crystal & space group & case & theory & solar absorptance of a flat surface [%] & visible light transmittance of a film 10 nm thick [%] & hyperbolic window width ΔE [eV] & 1550 nm reflectivity contrast between light polarizations [points] \\
\hline
BiSb2S3 & P-3m1 & wavelength: 1550, thickness: 10 & r2SCAN & 54 & 21 & 0.00 & 1 \\